Simulation summary

Al(111)/rock salt-type TaN(001) interface
functional: r²SCAN+rVV10
remark: this method failed its lab check
contact angle (CA): 16 degrees

Mo(110) on LiAlO2(100) (γ-LiAlO2 structure)
functional: r²SCAN+rVV10
remark: this method failed a lab check: a work of adhesion's change between two substrates
contact angle (CA): 133 degrees

Ga(010)/MoB(110) interface
functional: r²SCAN+rVV10
contact angle (CA): 16 degrees
interlayer distance at the interface: 1.66 Å

Co(0001)/rock salt-type TaN(001) interface
functional: r²SCAN+rVV10
remark: this method failed its lab check
contact angle (CA): 72 degrees